We ran ωB97M-V/C-PCM//B3LYP-D4 on the aqueous Ga(OH)2(H2O)-SbH2 + H3PO4 reaction (Ga–Sb cleavage, GaSb cluster model) (explicit solvation by 3 further H2O, 1 mol dm⁻³ etchant, mechanism in which the metal first coordinates the new ligand) (remark: this method missed its lab check; includes the metal's uptake of water; the metal may hold too few waters) and found that its Gibbs free energy change from the separated reactants to the product complex at 25 °C is -13.5 kJ mol⁻¹. We ran vdW-DF2 on SOCl2 on the bare tungsten (110) surface (coverage 0.88 per nm², reacted: split into S (on W), O (on W) and 2 × Cl (on W), 1 S-O and 2 S-Cl bonds opened) (remark: the same calculation in r2SCAN+rVV10 missed its lab check) and found that its energy of reactive adsorption from the gas phase, negative for exothermic adsorption is -9.95 eV. When the combined attack of HF and H3O⁺ on a MoO2(OH)-OMoO2OH cluster representing MoO3 with Mo–O bond rupture in aqueous medium (3 additional explicit water molecules, 1 M preassociated etchant, incoming ligand binds to the metal first) is calculated with ωB97M-V/SMD//B3LYP-D4 (remark: this method missed its lab check; rough, as its top isn't a saddle; B3LYP-D4 and ωB97M-V disagree, so the saddle may be misplaced; the metal has fewer neighbors than in many solids, so may react far more easily than its film; the metal may hold too few waters; ωB97M-V's barriers on metals are below measured ones; forms with a further bridge, which can be much lower, were left out), the ΔE‡_elec(gas) contribution to ΔG‡ (25 °C) is 26.9 kJ mol⁻¹, the continuum solvation correction ΔΔG_solv to the free-energy barrier at 25 °C is -70.8 kJ mol⁻¹, the ΔZPE term of the free-energy barrier ΔG‡ at 25 °C is 21.6 kJ mol⁻¹, the thermal enthalpy contribution to the Gibbs free energy of activation at 25 °C is -2.1 kJ mol⁻¹ and the −TΔ‡S (25 °C) is 61.6 kJ mol⁻¹. We ran ωB97M-V/C-PCM//B3LYP-D4 on OH⁻-induced rupture of the Ge–Ge bond in the model SiGe cluster GeH(SiH3)2-GeH3 in water (extra explicit H2O: 3, etchant: 1 mol/L, pathway: direct, no adduct) (remark: this method missed its lab check; the change with temperature is unreliable; ωB97M-V's barriers for Ge and SiGe are far above those from measured etch rates) and found that its lg(k/s⁻¹) per bond from Eyring theory at 80 °C and c(etchant) = 1 mol/L is -4.2. When a Ga atom (neighbours O at 1.85, 1.89, 1.95 and 2.32 Å; nearest metal Ga at 2.89 Å; 2.04 Å from the defect) with the most spin in its sphere at an O vacancy holding one H (charge 0; as H on metal; the missing O was bonded to 3 Ga; nearest metals Ga at 1.6 Å, Ga at 2.0 Å, Ga at 2.1 Å, Ga at 3.3 Å and Ga at 3.4 Å) in Ga2O3 (amorphous) is calculated with LAK on r2SCAN geometries (remark: a learned potential made the glass; this form is never the stable one in HSE06), the s-like net spin within the atom's PAW radius is 0.094 electrons, the l = 1 projected spin population in the atom's PAW augmentation sphere is 0.084 electrons and the spin-up minus spin-down d occupation in the atom's PAW sphere is 0.012 electrons. When a free-standing (111) film of 5 cation layers cut from monoclinic (P21/c) Hf0.5Zr0.5O2 (Hf and Zr in alternate planes, at -1.5% biaxial strain, bare) is calculated with r2SCAN+rVV10 (remark: not checked against measurements), the ⟨q_Bader⟩ of cations in cation layer 1 (numbered from the higher-E_vac side) is 2.62 e, the ⟨q_Bader⟩ of cations in cation layer 2 (numbered from the higher-E_vac side) is 2.66 e, the ⟨q_Bader⟩ of cations in cation layer 3 (numbered from the higher-E_vac side) is 2.66 e, the ⟨q_Bader⟩ of cations in cation layer 4 (numbered from the higher-E_vac side) is 2.66 e and the ⟨q_Bader⟩ of cations in cation layer 5 (numbered from the higher-E_vac side) is 2.63 e. When the reaction SiCl2(g) + Cl* → SiCl3* (insertion in a surface bond) at a surface Si atom on Cl-covered pseudomorphic Si0.75Ge0.25(001)-2×1 with the in-plane lattice of Si, film strain −1.0% (2.36 nm² supercell) is calculated with transition-state theory on HSE06-D3(BJ)//r2SCAN+rVV10 (remark: not checked against measurements; one random arrangement of the alloy), the common logarithm of the barrier-crossing frequency per free site, in s⁻¹, from the gas at 1 Torr and 400 °C is 1.0, the common logarithm of the barrier-crossing frequency per free site, in s⁻¹, from the gas at 1 Torr and 600 °C is 1.1, the common logarithm of the barrier-crossing frequency per free site, in s⁻¹, from the gas at 1 Torr and 800 °C is 1.2, the common logarithm of the barrier-crossing frequency per free site, in s⁻¹, from the gas at 1 Torr and 1000 °C is 1.3, the log10 k_ads→TS (k in s⁻¹) at 400 °C is 9.3 and the log10 k_ads→TS (k in s⁻¹) at 600 °C is 9.8. We ran HSE06-D3(BJ)//r2SCAN+rVV10 on the etch step CH3Cl(g) → CH3 (on 1 O) + Cl (on 1 Sn) (CH3Cl breaking its C-Cl bond) on bare rutile SnO2(110) slab (cell area 1.29 nm²) (remark: sensitive to the slab's thickness) and found that its calculated band gap of the thin slab before the reaction step, including surface states is 2.39 eV, its highest occupied level of the slab relative to the vacuum level before reaction is -8.66 eV, its LUMO level of the slab before the etch step (E_vac = 0) is -6.28 eV, its calculated HOMO–LUMO gap of the thin slab at the transition state, including surface states is 2.24 eV and its calculated thin-slab energy gap with the products still on the surface, taking surface states into account is 2.32 eV. When a free-standing 0.76 nm thick (100) film of Rh [Fm-3m] (4 atomic layers, with 6.9 O atoms/nm² adsorbed in an ordered layer on the top face) is calculated with r²SCAN (remark: this method missed its lab check on elements' work functions), the mean work function φ (upper and lower surfaces) is 5.33 eV. We ran B3LYP-D4/C-PCM on the third intermediate in the aqueous cleavage of the Si-O bond of Si(OSi(OH)3)(OH)2-OSi(OH)3 (a cluster model of SiO2) by HF with H3O⁺ (3 further explicit waters, etchant at 1 mol/L, its parts already together, associative path; at this point: adduct) and found that its length of the Si–O bond to the leaving group is 2.011 Å, its Si-F bond length (entering group) is 1.667 Å and its angle between the newly formed bond and the leaving-group bond is 176 deg. When an O atom (bonded to 1 In, 1 Ga and 2 Zn; 2.74 Å from the defect) at interstitial H (charge -1; as a hydroxyl; nearest metals Ga at 2.3 Å, Zn at 2.4 Å, Zn at 2.5 Å, Zn at 2.5 Å and In at 3.1 Å) in amorphous In-Ga-Zn oxide (In:Ga:Zn = 1:1:2) is calculated with r²SCAN (remark: such values missed their lab check; a learned potential made the glass; it may ionize in a larger cell; metals trap two of the electrons, and in HSE06 such forms are almost never as stable as charge +1), the oxygen-17 quadrupolar coupling C_Q is -2.22 MHz and the quadrupolar asymmetry parameter η_Q is 0.88. When the reaction O-H* + HfCp(NMe2)3 → O-Hf(NMe2)3* + CpH (HfCp(NMe2)3 = (cyclopentadienyl)tris(dimethylamido)hafnium) on amorphous Si2N2O with 1.7 NH2, 3.4 OH and 3.4 NH per nm² (1.18 nm² cell, gas at 10 Pa) is calculated with transition-state theory on optB88-vdW//r2SCAN+rVV10 (remark: r2SCAN+rVV10 missed its lab check on sticking probabilities; its edge-sharing tetrahedra may be unusually reactive; one patch of a glass that a learned potential made; the slab has a lower form; with estimated vibrations), the log10 of the rate constant from the adsorbed state in s⁻¹ at 250 °C is 4.8. We ran scalar-relativistic CCSD(T) on the isolated neutral Mg–Ti diatomic system (lowest state found, E(AB) − E(A) − E(B)) (remark: not checked against measurements) and found that its potential energy of interaction with the atoms 0.45 Å apart is 815.6 eV, its potential energy of interaction with the atoms 0.5 Å apart is 596.3 eV, its potential energy of interaction with the atoms 0.6 Å apart is 343.7 eV, its potential energy of interaction with the atoms 0.7 Å apart is 217.4 eV, its potential energy of interaction with the atoms 0.8 Å apart is 147.5 eV and its potential energy of interaction with the atoms 0.9 Å apart is 102.8 eV. We ran r²SCAN on an O atom (bonded to 4 In; 3.19 Å from the defect) at an O vacancy (charge 0; the missing O was bonded to 4 In; nearest metals In at 1.8 Å, In at 2.2 Å, In at 2.9 Å, In at 3.0 Å and In at 3.1 Å) in In2O3 (amorphous) (remark: such values missed their lab check; a learned potential made the glass; it may ionize in a larger cell; includes a lasting rearrangement of the glass; the sign means little, as η is near 1) and found that its oxygen-17 quadrupolar coupling C_Q is -1.83 MHz and its quadrupolar asymmetry parameter η_Q is 0.97. We ran transition-state theory with Eckart tunneling on PW6B95-D3(BJ)//ωB97X-D3(BJ) on the gas-phase ligand exchange VOCl3 + Al(CH3)3 → VO(CH3)Cl2 + Al(CH3)2Cl (remark: not checked against measurements; overstated, as the saddle lies below the reactants) and found that its log10 of the high-pressure-limit rate constant (cm³ molecule⁻¹ s⁻¹) at 100 °C is -11.3, its log10 of the high-pressure-limit rate constant (cm³ molecule⁻¹ s⁻¹) at 200 °C is -12.2, its log10 of the high-pressure-limit rate constant (cm³ molecule⁻¹ s⁻¹) at 300 °C is -12.8 and its log10 of the high-pressure-limit rate constant (cm³ molecule⁻¹ s⁻¹) at 400 °C is -13.1. When the gas-phase reaction NbO(OEt)3 → NbO(OEt)2 + OEt is calculated with CCSD(T)//PBE0-D3(BJ) (remark: not checked against measurements), the bond strength as the dissociation enthalpy at T = 298 K is 452.7 kJ mol⁻¹.